First-principles data

[MEAM (force field)] MnFeNi₂ (Pmmm), (100) plane strained biaxially by +2%: cell volume per atom = 11.9 Å³/atom
[DFT (PBEsol)] Pb₄FeTaO₈ (Cmmm) (remark: doubtful): largest on-site spin moment = 1.704 μB